DFT results

Na2GeBr3Cl in Amm2 was studied in revTPSS (remark: doubtful: the cell and its end members may not have kept one structure), where its mixing energy relative to Na2GeBr4 and Na2GeCl4 in the Cmmm structure equals 5.649 meV per atom.
Na2GeBrCl3 in Amm2 was studied in HISS (remark: doubtful: the cell and its end members may not have kept one structure), where its mixing energy relative to Na2GeBr4 and Na2GeCl4 in the Cmmm structure equals -5.022 meV per atom.